compound, space group, method, result
ZnSnP2O7, "P-1, no. 2", r²SCAN, effective mass mn* for electrons 21° away from [11−1] 1.5 mₑ; effective mass of electrons (14° from the normal to the a–c plane) 2.8 mₑ; effective electron mass at 19° to the c direction 5.7 mₑ
NbFe3Ga2, C2/m, r²SCAN, net magnetic moment μ 0.00 μB per atom
MnNi5Sb, "P4/mmm, no. 123", r²SCAN, spectral reflectance R(λ) at 450 nm 57 %; spectral reflectance R(λ) at 550 nm 66 %; spectral reflectance R(λ) at 633 nm 67 %; spectral reflectance R(λ) at 650 nm 67 %
orthorhombic PdSe2, Pbca, HSE06 + SOC, electron band mass 0.37 mₑ